Simulation summary

With r2SCAN, we obtain for MoCrCoIr in Pmmm, no. 47 a shear modulus μ of 121 GPa, a tensile modulus of 303 GPa, a Poisson's ratio of 0.26, a calculated density of 12.5 g/cm3, a bulk modulus of 207 GPa and an A^U of 1.0.
With r2SCAN+rVV10 shifted to the HSE06 gap, we obtain for tin(IV) fluoride (SnF$_4$) in I4/mmm, no. 139 a n$_∞$ of 1.52, an electronic dielectric constant of 2.31, an index of refraction at 589 nm of 1.53, a long-wavelength birefringence of 0.062, an optical anisotropy Δn (589 nm) of 0.065 and an Abbe number V$_d$ of 68.
Calculations on Sc$_2$Mg$_2$Zn$_{15}$ in R$\bar{3}$m, no. 166 with r2SCAN yield an E$_f$ of -0.20 eV per atom.
Calculations on CrVSe3 in P21/m with r2SCAN yield an effective mass of electrons at an angle of 2° to [10$\bar{1}$] of 0.93 m_e, an electron effective mass along b of 2.2 m_e and an effective mass of electrons at an angle of 21° to [101] of 7.2 m_e.
With r2SCAN+rVV10, we obtain for AuSn$_4$As$_2$ in P$\bar{1}$, no. 2 an average QTAIM atomic volume of Au of 26.2 Å^3, an average QTAIM atomic volume of Sn of 24.6 Å^3 and an average QTAIM atomic volume of As of 26.1 Å^3.
Calculations on FePaV$_2$O$_6$ in P1, no. 1 with r2SCAN+U yield an average volume per atom of 11.7 Å³/atom.
With r2SCAN, we obtain for BaAg$_5$Ga$_7$ in Imm2, no. 44 an interband contribution to ε$_2$ at 0.5 eV of 96, an interband contribution to ε$_2$ at 0.75 eV of 74, an interband contribution to ε$_2$ at 1 eV of 66, an interband contribution to ε$_2$ at 1.25 eV of 52, an interband contribution to ε$_2$ at 1.5 eV of 40 and an interband contribution to ε$_2$ at 2 eV of 24.
With r2SCAN + spin-orbit coupling, we obtain for Cs2Re2S5 in R-3c a spin-orbit-induced spin splitting in the valence band of 0.00 meV, a valence-band spin-splitting strength α$_v$ of 0.00 eV Å, a spin splitting of the conduction band of 0.00 meV and a spin-splitting strength α in the conduction band of 0.00 eV Å.